Calculated properties

At the r²SCAN level, the (001) face of monoclinic Ba7Sb4O (space group No. 12) (9.7 Å thick film) shows a surface energy σ of 0.40 J/m^2.

According to mTASK, a 2D sheet of triclinic InClBr2 (space group No. 1) (number of layers: 1) has an E_vac − E_CBM of 3.37 eV.

At the r²SCAN level, triclinic ScGa11Ge6O30 (space group No. 1) shows a Debye temperature derived from elastic moduli of 534.9 K.

At the r2SCAN+D3(BJ)-ATM level, monoclinic K2HOBr (space group No. 11) shows a computed smallest valence-to-conduction band gap at the same k-point of 4.356 eV.

According to rev-vdW-DF2, monoclinic Nb2MoWSe8 (space group No. 6) has a mean atomic volume of 21.0 Å³ per atom.

According to HSE, K substituting for Sr in SrPt3P (space group C2/m) (1 in 6) (remark: doubtful: the cells may differ in a second way, such as a distortion that only some of them made, so their differences needn't come from the stated change) has a substitution energy E_sub of 2.21 eV.

At the LDA+U level, the (001) face of orthorhombic NiTi2O5 (space group No. 63) (9.8 Å thick film) shows a net magnetic moment μ of 0.25 μB/atom.

According to r2SCAN+rVV10, Mn substituting for Li (3-fold site) in Li2TiTeO6 (space group R3) (1 in 8) (remark: doubtful: the moment doesn't fit the electron count, so bands are partly filled on this k-mesh) has a net spin magnetisation per cell of 4.889 Bohr magnetons and a max. atomic spin moment m_s of 4.207 Bohr magnetons.

At the r²SCAN level, a neutral H interstitial in ScHf3N2 (space group P-3m1) (36-atom cell, from the pure elements) shows a formation enthalpy of -1.17 eV.

At the r2SCAN+SOC level, a neutral missing Ti atom (V_Ti) (site 2 of 2) in tetragonal Ti4Pd5Zn (space group No. 123) (40 atoms per supercell) shows a DOS near E_F (about ±0.4 eV) of 0.964 states/eV per atom.

At the r²SCAN level, the (001) face of tetragonal YbNi4P2 (space group No. 136) (3.5 Å thick film) shows an E_vac − E_F of 3.95 eV.

At the GGA-PBEsol level, a neutral He interstitial in KCuTe (space group P63/mmc) (24-atom cell) shows a computed largest energy gap near the Fermi level of 0.689 eV and a computed highest occupied to lowest unoccupied eigenvalue gap of 0.689 eV.

According to SevenNet-0 (machine-learned potential), SrLaPd2As2 (space group P-3m1) has a lowest zone-center optical phonon frequency (negative if imaginary) of 56.79 1/cm.

According to DFT-LDA, orthorhombic MgHg2SSe2 (space group No. 36) (remark: doubtful: the gap is so narrow that the bands may be inverted) has a hole effective mass (harmonic mean over directions) of 0.092 m_0.

According to rMS-RPBEl, rhombohedral BaSrBiAt (space group No. 160) has a hole effective mass (harmonic mean over directions) of 0.447 m_0.

According to GGA-PBEsol, a Pd atom occupying an Ag lattice site (Pd_Ag) in orthorhombic Ag2O3 (silver(III) oxide) (space group No. 43) (1 in every 12 substituted) has a net spin magnetisation per cell of 1 Bohr magnetons and a max. atomic spin moment m_s of 0.344 Bohr magnetons.